crystal; system; theory; remark; vacuum level step across the film (positive-polarization side minus negative-polarization side) [eV]
freestanding Hf₀.₅Zr₀.₅O₂ membrane with (001) faces and 12 cation layers, derived from the polar oIII polymorph (Pca2_1); polar axis c, Hf and Zr in alternate planes, with 2 H2O taken up on each face and 1 × (H⁺ taken off on the positive face and H⁺ added on the negative face) per 26 Å² cell; LDA on r2SCAN+rVV10 geometries; "not checked against measurements; sensitive to the arrangement of H"; 0.85
freestanding nanosheet of polar Pmn2_1-phase HfO₂ with (101) faces and 6 cation layers; indexed on a 3.4 × 5.1 × 3.8 Å cell, 1×2 cell, with 1 × (O²⁻ added on the positive face and O²⁻ taken off on the negative face) per 52 Å² cell; LDA on r2SCAN+rVV10 geometries; "not checked against measurements; it may have no barrier to the lower form; only metastable"; 0.48
a free-standing (001) film of 6 cation layers cut from polar orthorhombic (Pca21) ZrO2; polar axis c, with 1 H2O taken up on each face per 27 Å² cell, faces named by its polarization as cut; r2SCAN+rVV10; "not checked against measurements; the film left that phase as it relaxed, and what it became depends on the search; sensitive to the arrangement of H"; -0.10
a free-standing (0001) film of 10 cation layers cut from wurtzite (P63mc) GaN; 2×2 cell, with 3 × (F⁻ added on the positive face and H⁺ added on the negative face) per 35 Å² cell; r2SCAN+rVV10; "not checked against measurements; sensitive to the arrangement of H"; 3.74